Calculated properties

Task: estimate the ωB97X-D3(BJ) result for gaseous AlMe(SiH3) (name: methyl(silyl)aluminium).
Answer: zero-point energy 1.617 eV

Q: What does ωB97X-D3(BJ) give for gaseous PFCl⁻ (singlet, anion of: chlorofluorophosphorus)?
A: The zero-point energy is 0.083 eV.

Task: estimate the ωB97X-D3(BJ) result for gaseous Hf(vinyl)4 (name: tetravinylhafnium).
Answer: zero-point energy 4.464 eV

Q: What does ωB97X-D3(BJ) give for gaseous CoCp(PH3)⁺ (quartet, cation of: (cyclopentadienyl)(phosphine)cobalt)?
A: The zero-point energy is 3.062 eV.

Q: What does ωB97X-D3(BJ) give for gaseous Zn(NHMe)⁺ (singlet, cation of: (methylamido)zinc) (remark: a ground state's spin is unsure; the ion is at best metastable)?
A: The zero-point energy is 1.438 eV, the lowest harmonic vibrational wavenumber is 190 cm⁻¹ and the max. harmonic vib. freq. is 3483 cm⁻¹.

Q: What does ωB97X-D3(BJ) give for gaseous Ge(CF3) (name: (trifluoromethyl)germanium)?
A: The zero-point energy is 0.353 eV, the lowest harmonic vibrational wavenumber is 135 cm⁻¹ and the max. harmonic vib. freq. is 1186 cm⁻¹.

Q: What does ωB97X-D3(BJ) give for gaseous InCl2(NEtMe) (name: dichloro(ethylmethylamido)indium)?
A: The zero-point energy is 3.082 eV.

Q: What does ωB97X-D3(BJ) give for gaseous Ga(OEt)3⁺ (doublet, cation of: triethoxogallium)?
A: The zero-point energy is 5.670 eV.

Task: estimate the ωB97X-D3(BJ) result for gaseous Al(SiH3)Cl (name: chloro(silyl)aluminium).
Answer: zero-point energy 0.701 eV, lowest harmonic vibrational wavenumber 42 cm⁻¹ and max. harmonic vib. freq. 2242 cm⁻¹

Q: What does ωB97X-D3(BJ) give for gaseous P(NCO)3⁻ (doublet, anion of: tris(isocyanato)phosphine)?
A: The zero-point energy is 1.115 eV.

Q: What does ωB97X-D3(BJ) give for gaseous ZnCl2(NH3) (name: amminedichlorozinc)?
A: The zero-point energy is 1.108 eV, the lowest harmonic vibrational wavenumber is 19 cm⁻¹ and the max. harmonic vib. freq. is 3618 cm⁻¹.

Q: What does ωB97X-D3(BJ) give for gaseous WHCl3⁻ (quartet, anion of: trichlorohydridotungsten)?
A: The zero-point energy is 0.243 eV, the lowest harmonic vibrational wavenumber is 36 cm⁻¹ and the max. harmonic vib. freq. is 1966 cm⁻¹.

Q: What does ωB97X-D3(BJ) give for gaseous MoMeF5 (name: pentafluoro(methyl)molybdenum)?
A: The zero-point energy is 1.359 eV.

Q: What does ωB97X-D3(BJ) give for gaseous WFCl (name: chlorofluorotungsten) (remark: a ground state's spin is unsure)?
A: The zero-point energy is 0.076 eV.

Q: What does ωB97X-D3(BJ) give for gaseous ZnMe(OAc) (name: (acetato)(methyl)zinc)?
A: The zero-point energy is 2.371 eV.

Q: What does ωB97X-D3(BJ) give for gaseous MoCp(NH2)2 (name: diamido(cyclopentadienyl)molybdenum) (remark: a ground state's spin is unsure)?
A: The zero-point energy is 3.708 eV.

Q: What does ωB97X-D3(BJ) give for gaseous SiCl2(NH2) (name: amidodichlorosilicon)?
A: The zero-point energy is 0.800 eV, the lowest harmonic vibrational wavenumber is 140 cm⁻¹ and the max. harmonic vib. freq. is 3706 cm⁻¹.

Q: What does ωB97X-D3(BJ) give for gaseous Si2⁻ (doublet, anion of: disilicon)?
A: The zero-point energy is 0.038 eV and the harmonic wave number ν̃_harm is 616 cm⁻¹.

Q: What does ωB97X-D3(BJ) give for gaseous Mo(NtBu)2Cl⁺ (singlet, cation of: bis(tert-butylimido)chloromolybdenum)?
A: The zero-point energy is 6.995 eV.

Q: What does ωB97X-D3(BJ) give for gaseous IrCl(PF3)⁻ (doublet, anion of: chloro(trifluorophosphine)iridium)?
A: The zero-point energy is 0.304 eV, the lowest harmonic vibrational wavenumber is 39 cm⁻¹ and the max. harmonic vib. freq. is 876 cm⁻¹.

Task: estimate the ωB97X-D3(BJ) result for gaseous SnMe4⁺ (doublet, cation of: tetramethyltin).
Answer: zero-point energy 3.868 eV

Task: estimate the ωB97X-D3(BJ) result for gaseous AlMe2(OCH2CF3) (name: dimethyl(2,2,2-trifluoroethoxo)aluminium).
Answer: zero-point energy 3.261 eV

Task: estimate the ωB97X-D3(BJ) result for gaseous ZrOI2⁺ (doublet, cation of: diiodooxozirconium).
Answer: zero-point energy 0.116 eV

Q: What does ωB97X-D3(BJ) give for gaseous ZnCl2(NMe3) (name: dichloro(trimethylamine)zinc)?
A: The zero-point energy is 3.442 eV.